Q: What does transition-state theory on r2SCAN+rVV10 with RPBE's prefactor give for a lone Ta adatom on stepped Co(0001) at the B step (triangular microfacet) (remark: this method missed its lab check on barriers; the prefactor is assumed, and may be tenfold off)?
A: The push-out rate per path for descending the step at 25 °C is 2.8e+08 s⁻¹, the push-out rate per path for descending the step at 100 °C is 1.7e+09 s⁻¹, the push-out rate per path for descending the step at 250 °C is 1.3e+10 s⁻¹ and the push-out rate per path for descending the step at 400 °C is 3.9e+10 s⁻¹.